Calculated properties

We ran r2SCAN on Sr₅Fe₆O₁₈ in Immm and found that its largest atomic moment is 3.03 μB, its magnetisation is 0.80 T, its size of the spin polarisation at Fermi level is 8 % and its lead of parallel spins over the best other order is 58 meV per magnetic atom. When KCuNiF₆ in F4̄3m is calculated with r2SCAN, the largest atomic moment is 1.41 μB and the magnetisation is 0.00 T.